Calculated properties

GAM gives Au2Ag8Zn (C2/m) (remark: doubtful: it includes the strain energy of another functional's geometry) a ΔE_f of 0.02 eV per atom.
WC predicts that RbLiPdF6 (P312) has a ΔE_f of -2.20 eV per atom.
r2SCAN predicts that BiSn6In6Cu8Sb3 (Pm) has a ΔE_f of 0.04 eV per atom.
PBEsol predicts that Ag4Si2TeSe5 (Cm) has a ΔE_f of -0.17 eV per atom.
SOGGA predicts that Ba4Mo2S7O (C2/m) (remark: doubtful: it includes the strain energy of another functional's geometry) has a ΔE_f of -1.59 eV per atom.
r2SCAN+SOC gives Ag3Te (Pm-3m) (remark: doubtful: it includes the strain energy of another functional's geometry) a ΔE_f of 0.03 eV per atom.
PET-OMAD-S (machine-learned potential) predicts that WVTaSi6 (Fmm2) has a ΔE_f of -0.48 eV per atom.
WC gives ZnCd3Mg2Te6 (Cm) (remark: doubtful: it includes the strain energy of another functional's geometry) a ΔE_f of -0.51 eV per atom.
MACE-MPA-0 (machine-learned potential) predicts that TaGdNaKO5 (P4/nmm) has a ΔE_f of -2.89 eV per atom.
MS0 predicts that U2Co2Sn (P4/mbm) (remark: doubtful) has a ΔE_f of -0.06 eV per atom.
LDA predicts that Al2Cr (I41/amd) (remark: doubtful: it includes the strain energy of another functional's geometry) has a ΔE_f of -0.01 eV per atom.
r2SCAN predicts that LaTlInBiSe4 (P2/m) has a ΔE_f of -1.03 eV per atom.
MACE-MPA-0 (machine-learned potential) predicts that BiSbAsP (P1) has a ΔE_f of 0.04 eV per atom.
PET-MAD-S 1.6 (machine-learned potential) gives Al8Mo3 (C2/m) a ΔE_f of -0.37 eV per atom.
LAK predicts that MgZn2P2 (P-3m1) (remark: doubtful: it includes the strain energy of another functional's geometry) has a ΔE_f of -0.46 eV per atom.
MACE-MPA-0 (machine-learned potential) predicts that RuTa5 (C2/m) has a ΔE_f of -0.20 eV per atom.